Computed values

a-InGaZnO₄ (low density, 4.75 g/cc), Zn atom (bonded to 3 O; 2.95 Å from the defect) at an O vacancy holding one H (charge -1; as H on metal; the missing O was bonded to 3 In; nearest metals In at 2.0 Å, In at 2.6 Å, In at 2.9 Å, Zn at 3.1 Å and In at 3.6 Å) | LAK on r2SCAN geometries (remark: such values missed their lab check; a learned potential made the glass; metals trap two of the electrons, and in HSE06 such forms are almost never as stable as charge +1) | ⁶⁷Zn NMR quadrupolar coupling parameter C_Q 52.7 MHz